First-principles data

compound  symmetry  system  functional  remark  isotropic ¹¹⁹Sn hyperfine coupling constant A_iso [MHz]  A_dip(¹¹⁹Sn) (A∥ = A_iso + 2A_dip) [MHz]
rutile SnO2  P42/mnm  Cd on Sn's site, charge -1, spin 1/2, about C2h symmetry, nucleus: Sn with 6 O at 1.98 to 2.08 Å, 3.89 Å from the atom with the most spin, mean of 2 alike  HSE06  the isotropic part lacks core polarization  32.8  -0.30